DFT results

| compound | case | theory | remark | Arrhenius activation energy of the reaction from the adsorbed state (250 °C) [eV] | log10 of the rate constant of the reaction from the adsorbed state in s⁻¹ (250 °C) | log10 of the reverse rate constant in s⁻¹ (250 °C) | log10 of the reaction probability per collision (250 °C) |
|---|---|---|---|---|---|---|---|
| methylated a-SiO2 slab modeling SiOCH, bearing 2.8 Si-CH3 groups and 1.4 OH groups per nm² | reaction OH* + FC6H4NH2 → C6H5FN* + H2O, 1.45 nm² periodic slab, gas held at 10 Pa | transition-state theory on ωB97M-V//r2SCAN+rVV10 | r2SCAN+rVV10 missed its lab check on sticking probabilities; one patch of a glass that a learned potential made; the slab may have a lower form; with estimated vibrations | 1.78 | -5.2 | 1.8 | -14.4 |